First-principles data

scandium titanium germanide (Sc<sub>2</sub>Ti<sub>3</sub>Ge<sub>4</sub>) in P2<sub>1</sub>/c, anion: Ge / r2SCAN / hydrolysis reaction energy ΔE for GeH<sub>4</sub> generation: -2.15 eV per H₂O